First-principles data

Compound	Symmetry	System	Theory	Remark	Result
Rh	Fm-3m	open step along [11-2] on the (111) surface, unreconstructed, one layer high, from the vicinal (243) surface with terraces 8.0 Å wide, for the Rh atom with 8 neighbours within 3.20 Å	GGA-PBEsol	-	z − z_bulk (z along the outward normal of the vicinal surface) -0.10 angstrom; average change from bulk in the lengths of bonds to neighboring atoms -1.4 %; centroid of the occupied d-projected DOS with respect to EF -2.50 eV
MeSH adsorbed on bare Si(100), with buckled dimers (p(2×2))	-	coverage 0.85 per nm², reacted: split into CH3S (on Si) and H (on Si), 1 S-H bond opened	r²SCAN+rVV10	this method missed its lab check; other products may be lower	adsorption energy of the reacted state relative to the gas-phase molecule (negative if exothermic) -2.79 eV
one Sn atom on a free-standing octahedral (1T) TiS2 monolayer missing one S atom from its upper face	-	where it lands from above	r²SCAN+rVV10	-	Bader charge of Sn 0.59 e; minimum Sn–S distance 2.63 angstrom; minimum Sn–Ti distance 3.17 angstrom
amorphous InGaZnO4 (cooled at 3 K/ps)	-	O atom (bonded to 1 In, 1 Ga and 1 Zn; 3.03 Å from the defect) at an O vacancy holding one H (charge -1; as H on metal; the missing O was bonded to 1 In, 1 Ga and 2 Zn; nearest metals Ga at 1.7 Å, Zn at 1.9 Å, In at 2.4 Å, Zn at 2.5 Å and Ga at 3.5 Å)	HSE06 on r²SCAN geometries	such values missed their lab check; a learned potential made the glass; it may ionize in a larger cell; metals trap two of the electrons, and in HSE06 such forms are almost never as stable as charge +1	¹⁷O quadrupole coupling constant (C_Q) 5.17 MHz